DFT results

substitutional chlorine impurity (Cl_O) in an amorphous oxide of Ga and Zn in the atomic ratio 1:2, Fermi level at the conduction band minimum, against ½Cl2 and ½O2
functional: r²SCAN
remark: a learned potential made the glass; not checked against measurements
standard deviation of the formation energy over sites, charge state +1: 0.33 eV

hexagonal La2O3, Ca interstitial defect, in the lowest form on its migration path
functional: HSE
remark: not checked against measurements
lowest eigenvalue of the elastic dipole tensor in charge state +2, with the Fermi level at the VBM (positive for lattice expansion): 9.5 eV
middle eigenvalue of the elastic dipole tensor, charge state +2, E_F at the valence band maximum (positive for lattice expansion): 9.5 eV
P_1 in the +2 charge state for E_F = E_v (elastic dipole principal values ordered P_1 ≥ P_2 ≥ P_3, positive for dilatation of the crystal): 12.9 eV

monoclinic ZrO2 [#14], complex formed by Ta on the Zr site and La on the Zr site, charge +1, spin 1/2, about C1 symmetry, nucleus: La with 7 O at 2.24 to 2.46 Å, part of the defect, 4.42 Å from the atom with the most spin
functional: PBEsol on HSE06 geometries
remark: a lower, rearranged state exists
net unpaired spin inside the atomic Voronoi polyhedron: 0.021 electrons

RhH(PF3)4 adsorbed on the Rh(111) surface precovered with 5.7 × 10^14 NH/cm², 1.57 nm² cell
functional: r2SCAN+rVV10//rev-vdW-DF2
remark: the same calculation in rev-vdW-DF2 missed its lab check on clean surfaces; an adsorbed state may be short-lived; the slab's lower magnetic state isn't used
adsorption energy ΔE_ads (exothermic negative): -2.04 eV

fluorinated α-Al2O3(0001), with 15.3 bridging F per nm², then modified (O replaced by 2 F: 0.7 per nm²), recoil ejection of AlF from the surface, kick along the outward normal to the group AlF as a whole, which has 3 Al-F bonds to the surface and whose Al lies 1.63 Å below the highest atom, 1.37 nm² cell at 0 K, one trajectory after a recoil of 17.78 eV, the departing fragment being the kicked atoms with any ligands that hung on them, less any that have broken away
functional: r2SCAN molecular dynamics
height gained by the departing fragment at t = 6.27 fs: 0.53 Å
height gained by the departing fragment at t = 12.79 fs: 1.03 Å
height gained by the departing fragment at t = 20.15 fs: 1.50 Å
height gained by the departing fragment at t = 29.85 fs: 2.00 Å
height gained by the departing fragment at t = 43.74 fs: 2.55 Å
height gained by the departing fragment at t = 59.68 fs: 3.06 Å

interstitial H near the SiO2/Si0.5Ge0.5(001) interface, with Si0.5Ge0.5 strained to match Si, 1.1 Å into the amorphous SiO2 from interface 2, bonded to 2 Si at charge +1, bonded to 1 Si at charge -1
functional: HISS
remark: one site in one model; its rebonding leaves an atom further out short of a bond; its depth differs with its charge; the same calculation in HSE06 missed its lab check
U_eff = E(q+1) + E(q−1) − 2E(q) at q = 0: 0.18 eV

GB diffusion of Ta in bcc Mo (along the Σ5(210)[001] STGB)
functional: GGA-PBEsol
remark: the same calculation in r2SCAN missed its lab check; may depend on the cell's width
E_m of the Ta–vacancy complex on Mo sites, ∥ [001]: 2.14 eV
E_m of the Ta–vacancy complex on Mo sites, ∥ [1-20]: 3.29 eV
migration energy of the Ta interstitial or interstitialcy along [1-20]: 2.49 eV

N diffusing outward at the Co(0001) surface in the ferromagnetic state, the most weakly bound atom of an adsorbed layer of 4.2 N atoms/nm² (2 per cell), with the others left on the surface, from its most stable site 2.15 to 4.3 Å deep to that up to 2.15 Å deep
functional: rev-vdW-DF2 + harmonic transition-state theory
remark: not checked against measurements
lg(k/s⁻¹) at 200 °C: -2.5
lg(k/s⁻¹) at 300 °C: 0.2
lg(k/s⁻¹) at 400 °C: 2.1

ZnTe [#216], Sn on the Zn site, neutral, Sn relaxed off the site, like an interstitial beside a vacancy, 1e20 defects/cm³
functional: r2SCAN + T-matrix and Boltzmann transport
remark: this method missed its lab check
avg. phonon-defect scattering rate (ΔM only, f = 0.5 THz): 0.018 ns⁻¹
avg. phonon-defect scattering rate (ΔM only, f = 1 THz): 0.69 ns⁻¹
avg. phonon-defect scattering rate (ΔM only, f = 1.5 THz): 12 ns⁻¹
avg. phonon-defect scattering rate (ΔM only, f = 2 THz): 8.4 ns⁻¹

clean (0001) surface of β-Si3N4, C atom (in C2F2; bonded to C and F, and to Si of the surface) of reacted hexafluorobutadiene (split into C2F3 (on N and Si), C2F2 (on N and Si) and F (on Si)), coverage 0.67 per nm²
functional: HSE06 ΔSCF on r2SCAN+rVV10 geometries
remark: not checked against measurements; the surface is metastable, as it has a lower form; other products may be lower
C 1s core-level shift (CLS) vs. C bonded to 2 C and F in gas-phase C4F6: -2.90 eV

Mo2C [Pbcn], Y on Mo's site
functional: optB86b-vdW on r2SCAN geometries
remark: not checked against measurements
defect formation energy of dissolved Y, chemical potentials fixed by bulk Y and bulk Mo: 0.55 eV

the reaction CHOH* → COH* + H* on Ir(100)
functional: harmonic transition-state theory on optB88-vdW//rev-vdW-DF2
remark: the same calculation in rev-vdW-DF2 missed its lab check on barriers
log10(k_1/s⁻¹), forward step, T = 200 °C: 7.8
log10(k_1/s⁻¹), forward step, T = 300 °C: 8.7
log10(k_1/s⁻¹), forward step, T = 400 °C: 9.4
log10(k_rev/s⁻¹) at 300 °C, per site at unit coverages: 2.8

Ge–Sn oxidation by H2O2(aq) in GeSn modeled as the GeF3-SnH3 cluster, 3 further explicit waters, etchant at 1 mol/L, multistep oxidation
functional: ωB97M-V/C-PCM//B3LYP-D4
remark: this method missed its lab check
Gibbs energy of the fourth transition state relative to the separated reactants (Ge-O forms and O-O breaks, 25 °C): 91.3 kJ/mol

TiB2 [#191], AlB2-type structure, in shear on (0001) along [1-100], other stresses relaxed
functional: r²SCAN
minimum eigenvalue of the acoustic tensor at 24.5% shear strain: 50.6 GPa

α-cristobalite SiO2(101) with 4.9 single silanols per nm², reaction O-Ge(OMe)3* + Te(SiMe3)2 → O-Ge(OMe)2(Te(SiMe3))* + SiMe3(OMe) (ligand swap with a co-reactant; following O-H* + Ge(OMe)4 → O-Ge(OMe)3* + MeOH; the grafted Ge is bonded to one O of the surface), 1.63 nm² cell
functional: RPBE//r2SCAN+rVV10
remark: not checked against measurements; a higher saddle may lie on the way
forward barrier from the adsorbed state: 1.44 eV
E_TS relative to the separated reactants: 1.95 eV
back-reaction barrier from the surface-bound products: 2.21 eV
maximum rise in energy from any state to a later one on the full reaction and desorption profile: 1.95 eV

Si-Si bond of SiF2-Si on an edge of an H-terminated ten-atom silicon cluster (a (100) surface model), oxidized by H2O2 in the presence of HF in water, 3 further explicit waters, etchant at 1 mol/L, its parts already together, multistep oxidation
functional: B3LYP-D4/C-PCM
remark: this method missed its lab check
free-energy increase ΔG at 25 °C between the two states identified by ωB97M-V as setting the barrier: 61.5 kJ mol⁻¹

InAlP2 [P-4m2], As on P's site
functional: HSE
single stable charge state of the dopant: 0.00 e

bare RuAl(110), ordered monolayer of the phosphonic acid C18H39O3P (R-PO(OH)2 → RPO3H* + ½ H2, R = octadecyl)
functional: optB88-vdW on rev-vdW-DF2 geometries
remark: this kind of calculation missed its lab check; r2SCAN+rVV10's magnetism here may be an artefact
grafting density σ with the lower energy per molecule (tested at 3.19 and 3.99): 3.19 molecules/nm²

clean (10-10) surface of wurtzite ZnO, C atom (in C2H6N; bonded to 3 H and N; one of 2 alike) of the adsorbed product of the step SiH(NMe2)3 → SiH(NMe2)2* + NMe2*, coverage 0.75 per nm²
functional: PBEsol ΔSCF on r2SCAN+rVV10 geometries
remark: its lab check passed, but had no case like this; the product may have lower forms
C 1s BE (vs. E_vac of the adsorbate-free surface, one-point calibration to experiment): 290.13 eV

the gas-phase ligand exchange BHCl2 + AlH3 → BH2Cl + AlH2Cl
functional: ωB97M-V//ωB97X-D3(BJ)
remark: not checked against measurements
heat of reaction ΔH at 298 K: -73.5 kJ mol⁻¹
ΔG_rxn (100 °C, 1 bar): -78.0 kJ mol⁻¹
ΔG_rxn (200 °C, 1 bar): -79.2 kJ mol⁻¹
ΔG_rxn (300 °C, 1 bar): -80.3 kJ mol⁻¹
ΔG_rxn (400 °C, 1 bar): -81.4 kJ mol⁻¹

SiH4 adsorbed on Si-terminated NbSi2(10-12) precovered with 16.3 F per nm², 1.53 nm² cell
functional: optB88-vdW//rev-vdW-DF2
remark: the same calculation in rev-vdW-DF2 missed its lab check on clean surfaces; the surface itself rearranges; it may split as it lands; an adsorbed state may be short-lived; the layer has a lower arrangement that the search missed; may include a further rebuilding of the surface; it binds differently on the clean surface
ΔE_ads relative to the clean surface (positive = weaker adsorption): 0.38 eV

interstitial Y in fluorinated silica glass (SiOF) containing 7% F, charge 0, mean over cells' lowest sites
functional: DD-PBE0 on r2SCAN geometries
remark: not checked against measurements; the glass is a bond-switching model; charge or spin leaves the guest in some cells
dissolution energy with respect to a free Y atom: -2.89 eV

amorphous In-Ga oxide (In:Ga = 3:1), In atom (bonded to 6 O at 2.14 to 2.27 Å), defect-free, quenched sample 5
functional: LAK on r2SCAN geometries
remark: such values missed their lab check, which had only other elements; a learned potential made the glass
C_Q(¹¹⁵In): 126 MHz

NH2-decorated Ge dangling bond with three Ge back-bonds near the Al2O3/Ge(001) interface, 0.5 Å into the Ge from interface 2, the lower (001) face of Ge against Al2O3
functional: HSE
remark: one site in one model; its depth differs with its charge
spin-only total magnetic moment of the supercell, charge state 0: 0.00 Bohr magnetons

Ge-I, complex formed by a substitutional N atom and a substitutional Al atom, at the measured lattice, charge -1, spin 1/2, about Cs symmetry, nucleus: N with 1 Al at 1.90 Å and 2 Ge at 1.94 to 1.95 Å, part of the defect, 2.87 Å from the atom with the most spin
functional: DD-PBE0 on HSE06 geometries
remark: this charge is never the stable one; the sign means little, as η is near 1
¹⁴N NQCC: -2.43 MHz

amorphous phase of In-Ga-Zn-O with 3:1:2 cation stoichiometry, Zn atom (with a share of the trapped electrons; neighbours O at 1.92, 2.08 and 2.21 Å; nearest metal Ga at 2.47 Å; 2.64 Å from the defect) at interstitial H (charge -1; as a hydroxyl; nearest metals Ga at 2.3 Å, Zn at 2.6 Å, In at 2.7 Å, Ga at 2.8 Å and In at 2.8 Å)
functional: r²SCAN
remark: a learned potential made the glass; it may ionize in a larger cell; metals trap two of the electrons, and in HSE06 such forms are almost never as stable as charge +1
defect-induced increase in the s-electron population of the atom's sphere: 0.07

a-GaZnO (Ga:Zn = 1:1), O atom (bonded to 2 Ga and 2 Zn; to 1 Ga and 2 Zn without the defect; 3.81 Å from the defect) at interstitial H (charge -1; as a hydroxyl; nearest metals Zn at 2.2 Å, Zn at 2.4 Å, Ga at 2.5 Å, Ga at 3.0 Å and Ga at 3.0 Å)
functional: HSE06 on r2SCAN geometries
remark: such values missed their lab check; a learned potential made the glass; metals trap two of the electrons; includes a lasting rearrangement of the glass
C_Q(¹⁷O): -2.04 MHz

zinc-blende InP [#216], In on the P site, charge +1, spin 3/2, about Td symmetry, nucleus: In with 3 P at 2.54 Å and 1 In at 2.84 Å, 2.84 Å from the atom with the most spin, mean of 4 alike
functional: r2SCAN on HSE06 geometries
remark: the isotropic part lacks core polarization; in a test radical the isotropic part was over 25% off the all-electron value
isotropic hyperfine coupling constant a_iso for ¹¹⁵In: 103 MHz
anisotropic ¹¹⁵In hyperfine interaction constant b (A∥ = a + 2b): 33.8 MHz

dissociation step *Al(C2H5)2Cl → *Al(C2H5)Cl + *C2H5 on the (110) facet of CoAl terminated by both Al and Co
functional: harmonic transition-state theory on RPBE//rev-vdW-DF2
log10 of the reactive sticking coefficient at 300 °C: -2.6

interstitially incorporated H close to where the HfO2/SiO2 stack meets a strained Si0.75Ge0.25(001) layer pseudomorphic to Si, 0.1 Å into the Si0.75Ge0.25 from interface 1, the upper (001) face of Si0.75Ge0.25 against SiO2, bonded to 1 Ge + 1 Si at charge +1, bonded to 1 Si at charge -1, Fermi level at the VBM of Si0.75Ge0.25, against H2 molecules
functional: HISS
remark: one site in one model; not checked against measurements
formation energy for a defect charge of +1: 0.26 eV
formation energy for a defect charge of 0: 0.86 eV
formation energy for a defect charge of -1: 1.87 eV

TiO2-ended tetragonal SrTiO3(001) after HCl adsorption at 9.9 per nm² on the bare surface, 1.21 nm² cell
functional: HSE06//r2SCAN+rVV10
remark: a rebuilt layer, which a real surface needn't reach
E_vac(modified) − E_vac(unmodified), each relative to the potential deep in the slab: 1.81 eV

Ta segregated to the coincidence interface between Cu(001) and TiN(001), substituting on the most open Cu site, one solute atom per 0.83 nm², matched at 13:9 surface cells, rotated by 33.7°, TiN strained by 1.5% and 1.5%
functional: r²SCAN
remark: not checked against measurements; an idealized interface, with no sites tried inside the TiN
segregation energy relative to a substitutional site in bulk Cu (negative = favorable segregation): -1.08 eV